Compound & Case & Functional & Remark & Transition level above valence band of monolayer WS2 (+2/+1) [eV] & Transition level below conduction band of monolayer WS2 (+2/+1) [eV] & Transition level above valence band of amorphous HfO2 (+2/+1) [eV] & Transition level below conduction band of amorphous HfO2 (+2/+1) [eV] \\
\hline
S-on-O substitution near the interface between an amorphous HfO$_2$ overlayer and a WS$_2$ monolayer & 6.0 Å into the amorphous HfO2 from interface 1, at a site bonded to 3 Hf & HSE06+D3(BJ) & one site in one model; a metastable level; this method missed its lab check & 1.20 & 0.86 & 2.51 & 3.05 \\